monoclinic zirconia (space group P2$_1$/c, #14), Sc–Sc defect pair (ScZr–ScZr), most stable configuration of each charge state
functional: r2SCAN
remark: not checked against measurements
lowest eigenvalue of the elastic dipole tensor in charge state 0 (positive for lattice expansion): -5.2 eV
intermediate eigenvalue of the elastic dipole tensor in charge state 0 (positive for lattice expansion): -1.8 eV
P$_1$ in the 0 charge state (elastic dipole principal values ordered P$_1$ ≥ P$_2$ ≥ P$_3$, positive for dilatation of the crystal): 3.2 eV

N$_3$Nb$_4$ (space group I4/mmm, #139), Mo dissolved, rich limits from the elemental reference phases or the onset of spontaneous vacancy formation, neglecting secondary compound phases
functional: r2SCAN
remark: this method missed its lab check
Q (V_Nb mechanism, equilibrium, Nb-rich, from the most stable site): 5.16 eV
equilibrium activation energy for diffusion by the Nb vacancy mechanism, relative to its most stable site (N-rich limit): 3.53 eV

ZnTe (space group F-43m) doped with 5.6×10²⁰ cm⁻³ Cu occupying 3.12% of the Zn sublattice, periodic dopant array, charge state q = 0, cell fixed to the undoped r2SCAN+rVV10 lattice, no SOC
functional: LAK on r²SCAN geometries
remark: not checked against measurements
height of the L valley above the bottom of the conduction band in the pure host: 0.255 eV
change with doping in the height of the L valley above the conduction band edge: 0.002 eV

loss of H⁺ from [Au(C$_3$H$_4$N$_2$)(H$_2$O)]⁺ to give [Au(C$_3$H$_4$N$_2$)(OH)] in water, ligand, in any protonation state: pyrazole
functional: LC-ωPBE-D3(BJ)/SMD//B3LYP-D4 with no outer waters and a literature proton hydration energy
remark: the same calculation in ωB97M-V/SMD missed its lab check; the method's mean absolute error on like measurements is 4.1 log units
acidity constant pK_a at 25 °C: 5.2

IrO2 (space group P42/mnm), rutile-type structure, in tension along [110], other stresses relaxed
functional: r2SCAN
separation of the iridium–oxygen neighbours most extended by the load at 0% applied tensile strain: 1.958 Å
separation of the iridium–oxygen neighbours most extended by the load at 1% applied tensile strain: 1.974 Å
separation of the iridium–oxygen neighbours most extended by the load at 2.5% applied tensile strain: 1.997 Å
separation of the iridium–oxygen neighbours most extended by the load at 5% applied tensile strain: 2.038 Å
separation of the iridium–oxygen neighbours most extended by the load at 7.5% applied tensile strain: 2.084 Å
separation of the iridium–oxygen neighbours most extended by the load at 10% applied tensile strain: 2.136 Å

amorphous SiO2 with 4.1 OH per nm², band of the N-C stretch of CH3 bonded to N (mixed with the C-C stretch of CH3 bonded to C; the lower in wavenumber of 2 such; one mode per cell) at the reacting site before the step (O)2Hf(NEtMe)2* + H2O → (O)2Hf(NEtMe)(OH)* + HNEtMe (earlier: Hf(NEtMe)4 binds at O-H and loses NEtMe as HNEtMe, then the grafted group loses NEtMe as HNEtMe to another O-H), 1.5 nm² cell
functional: PBEsol
remark: one small patch, and a learned potential made the glass
bond length averaged over the stretching bonds: 1.449 Å

metal-ferroelectric-metal stack of (001)-oriented P4mm BaTiO$_3$ and Pt(001) electrodes at zero bias, film of 17 cation planes ending in TiO$_2$, fcc Pt taking the film's in-plane lattice, abrupt single-domain model, one complete Al layer replacing the outermost cations at the top interface, top interface at the head of P
functional: r²SCAN+rVV10
remark: not checked against measurements; carriers spilled into the film in r2SCAN+rVV10, so barriers and fields reflect a pinned band edge, not the interface
internal electric field along the film normal (positive along the polarization): -1.8 MV/cm

uncovered Ta(110) surface, reaction BCl3 → BCl2* + Cl* (dissociative adsorption), 1.23 nm² slab cell
functional: r²SCAN+rVV10
Bader charge of the reacting B atom at the transition state: 0.79 e
Bader charge of the reacting Cl atom at the transition state: -0.62 e

the transition state for diffusion of O into the ferromagnetic Ni(111) surface, the most weakly bound atom of an adsorbed layer of 4.2 O atoms/nm² (2 per cell), with the others left on the surface, between its most stable site up to 2.15 Å deep and that 2.15 to 4.3 Å deep
functional: rev-vdW-DF2
O z-coordinate relative to the top atoms of the clean slab (positive towards vacuum): -1.77 Å
shortest O–Ni distance: 1.72 Å
r(O···O) to the closest other O in the layer: 3.00 Å
Bader net atomic charge Q(O): -0.89 e
shift in the total slab moment: -1.1 μ_B

amorphous phase of In-Ga-Zn-O with 1:1:2 cation stoichiometry, Zn atom (neighbours O at 2.00, 2.07, 2.15 and 2.34 Å; H at 1.64 Å; nearest metal In at 3.02 Å; 1.64 Å from the defect) at an O vacancy holding one H (charge -1; as H on metal; the missing O was bonded to 1 In and 3 Zn; nearest metals Zn at 1.7 Å, In at 1.8 Å, Zn at 2.2 Å, Zn at 2.5 Å and Zn at 3.5 Å)
functional: HSE06 on r²SCAN geometries
remark: such values missed their lab check; a learned potential made the glass; it may ionize in a larger cell; metals trap two of the electrons, and in HSE06 such forms are almost never as stable as charge +1
⁶⁷Zn C_Q: -19.5 MHz
asymmetry parameter of the nuclear quadrupole interaction: 0.38

hydroxylated monoclinic HfO$_2$($\bar{1}$11) surface with terminal and bridging OH densities of 2.3 and 2.3 nm⁻², respectively, reaction Cr(CO)6 → Cr(CO)5* + CO (neutral ligand's displacement), 1.31 nm² slab cell
functional: r²SCAN+rVV10
d_Cr-O (new bond, final state): 2.17 Å

β-gallium oxide, O–Zr defect pair ($\mathrm{O_{i}}$–$\mathrm{Zr_{Ga}}$), charge 0, spin 1/2, on the Ga site with 6 O at a mean 2.00 Å, about C1 symmetry, nucleus: O with 2 Ga at 1.86 to 1.92 Å, 1 O at 2.05 Å and 1 Zr at 2.06 Å, 2.05 Å from the atom with the most spin
functional: r²SCAN on HSE06 geometries
remark: this charge is never the stable one; in a test radical the isotropic part was over 25% off the all-electron value
isotropic ¹⁷O hyperfine constant A$_{iso}$: -59.6 MHz
¹⁷O dipolar hyperfine coupling T (A∥ = a$_{iso}$ + 2T): -47.2 MHz

the reactant complex of the gas-phase oxidative addition IrCp + HI → IrHCpI, triplet
functional: PW6B95-D3(BJ)//ωB97X-D3(BJ)
remark: not checked against measurements; strong spin-orbit coupling is left out
enthalpy at 298 K with respect to the infinitely separated reactants: -124.6 kJ mol⁻¹

gaseous ZrCl3(NSi2H6), name: trichloro(disilylamido)zirconium
functional: binary-encounter-Bethe (BEB) theory on G0W0 levels//ωB97X-D3(BJ)
remark: not checked against measurements
peak electron-impact TICS: 24.7 Å²
incident electron energy at maximum ionization cross section: 68 eV

free-standing (001) slab of monoclinic (P21/c) Hf$_{0.5}$Zr$_{0.5}$O$_2$ with 6 cation layers, Hf and Zr in alternate planes, 2×1 cell, bare, doped with 1 N for O and 1 F for O per 53 Å² cell, dopants in the middle layers
functional: r²SCAN on r²SCAN+rVV10 geometries
remark: not checked against measurements
E$_{sol}$(N), HF and NH$_3$ consumed, H$_2$O released: 1.849 eV per N

Y- and P-codoped o-Hf$_{0.5}$Zr$_{0.5}$O$_2$ (Pca2₁), Y at 6.25% and P at 6.25% of the cation sublattice, mechanically free, single Hf$_{14}$Zr$_{14}$Y$_2$P$_2$O$_{64}$ SQS, monodomain, long axis as 1, polarization as 3, sign of P taken from the fluorite reference
functional: LDA
remark: not checked against measurements; functionals disagree widely
stress-form piezoelectric constant (e33): -0.88 C/m²